Relaxed structures from a DFT study of the reaction HCl* → Cl* + H* on Si-terminated NiSi2(111) precovered with 9.5 Cl per nm²

They can include metastable forms and reference structures, such as a clean host or a free molecule. Learned potentials proposed many of the starting structures, and made any amorphous part.

A slab (Cl11Ni36Si72), relaxed in rev-vdW-DF2 with the first 54 atoms held:
119
Lattice="11.5344 0 0 -5.7672 9.9891 0 0 0 30" pbc="T T F"
Si 0 2.22 6
Si 3.845 2.22 6
Si 7.69 2.22 6
Si -1.922 5.55 6
Si 1.922 5.55 6
Si 5.767 5.55 6
Si -3.845 8.879 6
Si 0 8.879 6
Si 3.845 8.879 6
Ni 1.922 1.11 6.785
Ni 5.767 1.11 6.785
Ni 9.612 1.11 6.785
Ni 0 4.44 6.785
Ni 3.845 4.44 6.785
Ni 7.69 4.44 6.785
Ni -1.922 7.769 6.785
Ni 1.922 7.769 6.785
Ni 5.767 7.769 6.785
Si 0 0 7.57
Si 3.845 0 7.57
Si 7.69 0 7.57
Si -1.922 3.33 7.57
Si 1.922 3.33 7.57
Si 5.767 3.33 7.57
Si -3.845 6.659 7.57
Si 0 6.659 7.57
Si 3.845 6.659 7.57
Si 1.922 1.11 9.139
Si 5.767 1.11 9.139
Si 9.612 1.11 9.139
Si 0 4.44 9.139
Si 3.845 4.44 9.139
Si 7.69 4.44 9.139
Si -1.922 7.769 9.139
Si 1.922 7.769 9.139
Si 5.767 7.769 9.139
Ni 0 0 9.924
Ni 3.845 0 9.924
Ni 7.69 0 9.924
Ni -1.922 3.33 9.924
Ni 1.922 3.33 9.924
Ni 5.767 3.33 9.924
Ni -3.845 6.659 9.924
Ni 0 6.659 9.924
Ni 3.845 6.659 9.924
Si 0 2.22 10.709
Si 3.845 2.22 10.709
Si 7.69 2.22 10.709
Si -1.922 5.55 10.709
Si 1.922 5.55 10.709
Si 5.767 5.55 10.709
Si -3.845 8.879 10.709
Si 0 8.879 10.709
Si 3.845 8.879 10.709
Si -1.906 3.307 12.281
Si 1.934 3.339 12.273
Si 5.773 3.293 12.264
Si -3.824 6.629 12.301
Si 0.041 6.644 12.304
Si 3.902 6.644 12.268
Si -5.744 9.986 12.279
Si -1.901 9.986 12.299
Si 1.958 9.976 12.275
Ni 0.012 2.216 13.044
Ni 3.826 2.223 13.05
Ni 7.703 2.191 13.031
Ni 5.804 5.484 13.042
Ni 1.995 5.563 13.032
Ni 3.891 8.868 13.039
Ni -1.889 5.506 13.069
Ni -3.843 8.869 13.067
Ni 0.05 8.888 13.067
Si -1.892 7.755 13.725
Si 1.919 1.101 13.901
Si 5.754 1.147 13.891
Si 9.633 1.096 13.863
Si 0.092 4.438 13.872
Si 7.725 4.39 13.905
Si 5.772 7.694 13.876
Si 1.974 7.77 13.884
Si 3.878 4.428 13.991
Si 0.075 2.228 15.445
Si 7.69 2.216 15.409
Si 5.849 5.373 15.445
Si 2.086 5.629 15.43
Si 3.876 8.821 15.424
Si 3.739 2.254 15.451
Si -1.792 5.501 15.501
Si -3.872 8.797 15.496
Si 0.023 8.942 15.479
Ni -1.885 7.747 15.935
Ni 9.656 1.087 16.12
Ni 0.201 4.469 16.131
Ni 5.766 7.595 16.134
Ni 1.882 0.968 16.186
Ni 5.694 1.193 16.182
Ni 7.893 4.4 16.192
Ni 1.892 7.86 16.162
Ni 3.891 4.441 16.402
Si 7.663 0.187 16.915
Si -3.743 6.668 16.889
Si -0.019 6.673 16.88
Si -1.886 9.887 16.884
Si -1.643 3.291 16.971
Si 5.679 9.779 16.954
Si 5.222 2.962 17.62
Si 1.937 4.03 17.617
Si 4.476 6.362 17.63
Cl 1.783 1.957 18.242
Cl 7.116 3.806 18.257
Cl 2.778 7.612 18.274
Cl -3.496 6.804 18.933
Cl -0.277 6.831 18.92
Cl -1.906 9.616 18.931
Cl -1.43 3.237 19.046
Cl 5.553 9.66 19.032
Cl 4.689 2.599 19.603
Cl 1.924 4.677 19.596
Cl 5.049 6.03 19.603
